DFT results

When one Pt atom on free-standing pristine monolayer 1H-WSe2, at 6% biaxial tension (where it lands, in a periodic sheet of 81 atoms) is calculated with HSE06+rVV10 on r²SCAN+rVV10 geometries, the highest occupied eigenvalue aligned to the electrostatic vacuum potential on the atom's side is -5.56 eV and the LUMO energy relative to the vacuum level on the atom's side is -4.45 eV.
When one Sc atom on free-standing monolayer 1H-MoTe2 with one Te vacancy in the upper face (where it lands from above, in a periodic sheet of 62 atoms) is calculated with HSE06+rVV10 on r²SCAN+rVV10 geometries, the highest occupied eigenvalue aligned to the electrostatic vacuum potential on the atom's side is -4.88 eV and the LUMO energy relative to the vacuum level on the atom's side is -3.93 eV.